First-principles data

Calculations on GaTaBr₈ [Cmcm, No. 63] with HSE06 hybrid DFT yield a theoretical band gap of 3.1 eV. With HSE06+D3, we obtain for LiCaCl3 [Cmc21] a ΔE_f of -2.4 eV atom⁻¹. With r2SCAN meta-GGA, we obtain for TiCuIn [P6₃/mmc, No. 194] a cell volume per atom of 17 A^3/atom. With r2SCAN meta-GGA, we obtain for ordered ZnTe₀.₅S₀.₅ [I4̄2d, No. 122] (temperature: 300) a lattice thermal conductivity κ_L in the c direction at room temperature from the phonon BTE with the r2SCAN functional of 14.56 W m⁻¹ K⁻¹. Calculations on chromatite (calcium chromate) with r2SCAN meta-GGA yield a phonon mean free path at 50% cumulative lattice thermal conductivity at room temperature (BTE, r2SCAN) of 19.7 nm and a r2SCAN BTE 4ph share of heat-carrying phonon scattering at room temperature of 16.4 %. With Meep, on r2SCAN, we obtain for YNi₃ [R3̄m, No. 166] a wire-grid polarisation extinction ratio for 365 nm light of 25.2 dB and an optical transmission through the wire-grid polarizer (WGP) at 365 nm of 66 %. Calculations on SrIrO4 [C2/c] with Meep, on r2SCAN with the gap of HSE06 yield a wire-grid polarisation extinction ratio for 193 nm light of 14.6 dB and an optical transmission through the wire-grid polarizer (WGP) at 193 nm of 45 %. With r2SCAN meta-GGA, we obtain for MnHf₈Te₆ [Pmmn, No. 59] a cell volume per atom of 25 A^3/atom. Calculations on In₂Sn [C2/m, No. 12] with vdW-DF3-opt2 yield a ΔE_f of 0.0 eV atom⁻¹. Calculations on copper cadmium germanium sulfide [I4̄2m, No. 121] with DD-RSH-CAM with spin-orbit coupling yield a theoretical DD-RSH-CAM direct–fundamental gap difference E_g,dir − E_g of 0.00 eV. Calculations on FeCo₆Ga₅ [Cmmm, No. 65] with r2SCAN, with independent particles yield a thin-film extinction coefficient (k) at λ = 365 nm of 1.90 and an index of refraction of the film at 365 nm of 2.18. With strained cells' levels (r2SCAN, without spin-orbit coupling), we obtain for SbSe2 [Cmc21] a hole deformation potential Ξ_h of 1.8 eV.